First-principles data

Hf$_4$TaMo$_3$Ge$_4$ (space group Pm)
functional: MACE-MPA-0 (machine-learned potential)
bulk modulus B$_0$: 186 GPa

LaAuO (space group R$\bar{3}$m)
functional: GGA-PBEsol
bulk modulus B$_0$: 92 GPa

ordered Zr$_{0.5}$Ti$_{0.5}$Sb (space group P2$_1$)
functional: GGA-PBEsol
bulk modulus B$_0$: 114 GPa

CrRu2Pt3 (space group Amm2)
functional: PET-OMat-S (machine-learned potential)
bulk modulus B$_0$: 248 GPa